First-principles data

We ran v2-sregTM on a (0001) slab of Fe3Si [P63/mmc] (4.1 Å thick) and found that its electronic DOS in a window of about ±0.2 eV centered on the Fermi energy is 0.850 states/eV per atom, its spin polarisation in the vicinity of the Fermi level is -20.19 % and its largest on-site spin moment is 2.190 μ_B.
When a (11-20) slab of Ru2CoNi [P-6m2] (5.2 Å thick) is calculated with r²SCAN (remark: doubtful: it includes the strain energy of another functional's geometry), the surface energy per unit area is 2.80 J m⁻².
We ran r²SCAN+D3(BJ) on a neutral missing Se atom (site 3 of 3) in Cd4Se3Te [Pm] (32-atom supercell, referenced to the pure elements) and found that its formation energy is 3.08 eV.
We ran LDA on a neutral S self-interstitial in Mo2S3Te [P2/m] (calculated in a cell of 24 atoms) (remark: doubtful: the cell, or its vacuum, may be too small for this result) and found that its computed highest occupied to lowest unoccupied eigenvalue gap is 0.000 eV.
When InRhF6 [C2/m] is calculated with HSE12, the computed E_g^dir is 4.777 eV.
When Zn substituting for Pd (site 1 of 7) in Pd13Au3 [Amm2] (1 in 26) is calculated with GGA-PBEsol, the electronic DOS in a window of about ±0.4 eV centered on the Fermi energy is 1.377 states/eV per atom.
We ran DD-RSH-CAM on a neutral missing Te atom (6-fold site) in ScAgTe2 [R3m] (calculated in a cell of 28 atoms) and found that its computed max. energy gap near E_F is 1.683 eV and its computed highest occupied to lowest unoccupied eigenvalue gap is 1.683 eV.
When Si replacing B (site 3 of 5) in GaB5P6 [P1] (sublattice concentration 1/10) is calculated with PET-MAD-S 1.6 (machine-learned potential), the energy of substitution is 0.61 eV.
When a two-dimensional (2D) nanosheet of AlCl3 [R-3] (1-layer slab) is calculated with HLE17, the IP is 9.81 eV.
When Zn8S6TeSe [Pm] is calculated with r²SCAN, the strong-absorption edge at α = 10 × 10⁴ cm⁻¹ is 3.668 eV, the reflectance at 589 nm is 19.95 %, the refractive index at 589 nm is 2.614, the k at 589 nm is 0.035, the refractive index at 193 nm is 2.595 and the k at 193 nm is 2.483.
We ran GGA-PBEsol on the (11-20) surface of RbIrPoO6 [P312] (5.5 Å film) and found that its electron affinity is 5.56 eV.
When AlB2-type VB2 [P6/mmm] is calculated with optB88-vdW, the electronic DOS in a window of about ±0.4 eV centered on the Fermi energy is 0.400 states/eV per atom.